[Sc(HSO4)(H2O)6]2+ in water, capped octahedral, singlet, ligand bound by 1 sulfuryl O, protonated at sulfuryl O; ligand, in any protonation state: sulfate
functional: B3LYP-D4/C-PCM with 12 explicit outer waters
mean bond length from Sc to the ligand's sulfuryl O: 2.133 Å
mean bond length from Sc to water: 2.201 Å
number of hydrogen bonds donated to the outer waters: 11
number of hydrogen bonds accepted from the outer waters: 3